Simulation summary

Compound  Space group  Case  Method  Remark  Result
monoclinic BaSnS2(010) slab  P21/c  17.8 Å film  LDA  -  electron affinity 2.20 eV
tetragonal LiPd6Cd  P4/mmm  -  PBEsol  -  density of states within about 0.4 eV of the Fermi level 0.835 states/eV per atom
monoclinic MoCrSi2(001) slab  P21  9.4 Å film  RPBE  doubtful  density of states within about 0.2 eV of the Fermi level 0.758 states/eV per atom
orthorhombic InGa2P2As(010) slab  Imm2  8.0 Å film  PBEsol+D3(BJ)  -  calculated smallest direct gap 1.154 eV